Calculations on the Va$_\text{O}$–C$_\text{O}$ complex in beta-gallia (net charge -2, at one O lattice position having 3 Ga atoms 1.84 to 1.94 Å away and another having 4 Ga atoms 1.87 to 2.07 Å away) with DFT-r2SCAN (remark: such values missed their lab check, which had only other elements) yield a Ga 2p E$_B$(defective) − E$_B$(pristine) in the initial-state picture for an atom 1.5 Å from the defect centre of -0.92 eV, a Ga 2p E$_B$(defective) − E$_B$(pristine) in the initial-state picture for an atom 2.2 Å from the defect centre of -0.60 eV, a Ga 2p E$_B$(defective) − E$_B$(pristine) in the initial-state picture for an atom 2.3 Å from the defect centre of -1.27 eV, a Ga 2p E$_B$(defective) − E$_B$(pristine) in the initial-state picture for an atom 2.5 Å from the defect centre of -1.23 eV, a Ga 2p E$_B$(defective) − E$_B$(pristine) in the initial-state picture for an atom 2.9 Å from the defect centre of -0.51 eV and a Ga 2p E$_B$(defective) − E$_B$(pristine) in the initial-state picture for an atom 3.2 Å from the defect centre of -1.01 eV. Calculations on the H$_\text{i}$–Va$_\text{As}$ complex in cubic gallium(III) arsenide (net charge +2 e) with DFT-r2SCAN (remark: such values missed their lab check, which had only other elements; one k-point can split like atoms by about 0.3 eV) yield a Ga 2p E$_B$(defective) − E$_B$(pristine) in the initial-state picture for an atom 2.0 Å from the defect centre of 0.15 eV, a Ga 2p ΔBE (initial state, defective minus perfect crystal, 2-atom average at 3.0 Å from the defect center) of 1.08 eV and a Ga 2p E$_B$(defective) − E$_B$(pristine) in the initial-state picture for an atom 3.1 Å from the defect centre of 1.12 eV. Calculations on the P$_\text{N}$–F$_\text{N}$ complex in alpha-gallium(III) nitride (net charge 0 e) with DFT-r2SCAN (remark: such values missed their lab check, which had only other elements) yield a Ga 2p E$_B$(defective) − E$_B$(pristine) in the initial-state picture for an atom 3.8 Å from the defect centre of 0.08 eV and a Ga 2p E$_B$(defective) − E$_B$(pristine) in the initial-state picture for an atom 4.2 Å from the defect centre of 0.10 eV.